| Compound | Symmetry | Case | Functional | Result |
|---|---|---|---|---|
| Ba₃Si₄S | I4/mcm | temperature: 300 | Boltzmann equation in PET-MAD, on a structure that the potential relaxed and DFT didn't | relative coherence contribution to the lattice thermal conductivity at room temperature (BTE, machine-learned potential) 5.47 %; fractional four-phonon scattering rate Γ_4/Γ_tot of heat-carrying phonons at room temperature from the Boltzmann transport equation (BTE) using an ML interatomic potential 9.9 %; cutoff MFP giving half of the total lattice thermal conductivity at room temperature by the BTE with a machine-learned force field 22.0 nm; MLIP lattice thermal conductivity in the a direction at room temperature from the phonon BTE 1.83 W m-1 K-1; MLIP-based phonon thermal conductivity in the b direction at room temperature from Boltzmann transport theory 1.83 W m-1 K-1; κ_L,c(300 K) from MLIP + phonon BTE 1.93 W m-1 K-1 |
| BeScAlTiO₆ | Pna2₁ | - | DFT (r2SCAN) | bulk modulus 171 GPa |
| BiAsO3 | P21/c | - | hybrid DFT (HSE06) | theoretical band gap E_g 3.9 eV |
| BaCuScTe3 | Cmcm | - | hybrid DFT (HSE06) | theoretical band gap E_g 0.9 eV |
| Ti₄GeN₂ | Cmcm | (131) face | DFT (r2SCAN) | surface energy per unit area 1.9 J/m² |
| NiBeSi | Pnma | - | DFT (r2SCAN) | ΔE_f -0.3 eV atom⁻¹ |
| HgZn3Sb8 | P21 | (001) surface | DFT (r2SCAN) | surface energy per unit area 0.2 J/m² |
| Rb₄SnO₄ | P4̄3n | - | DFT (r2SCAN) | bulk modulus 38 GPa |
| K₂Tl₂Al₃Si₃O₁₂Cl | P23 | temperature: 300 | hybrid DFT (HSE06) | HSE06 lattice thermal conductivity κ_lat in the c direction at room temperature from the phonon Boltzmann equation 1.44 W m-1 K-1 |
| CsCdSb | P6₃/mmc | - | r²SCAN+rVV10 | calculated density 5.12 g/cm3; cohesive energy (E_coh) 2.15 eV atom⁻¹ |
| CaIn₄Pb₅ | P4/mmm | - | DFT (r2SCAN) | ΔE_f -0.1 eV atom⁻¹ |
| Pb₃Sb₄O₉ | R3 | - | hybrid DFT (HSE06) | theoretical band gap E_g 3.0 eV |